Simulation summary

Si substituting for Co at the Σ5 (310)[001] symmetric tilt grain boundary in fluorite CoSi2 (substituting on the most open Co site, one antisite atom per 0.89 nm²) was studied in r2SCAN (remark: not checked against measurements), where its solute segregation energy, referenced to a substitutional site in bulk CoSi2 (negative values favour segregation) equals -0.02 eV.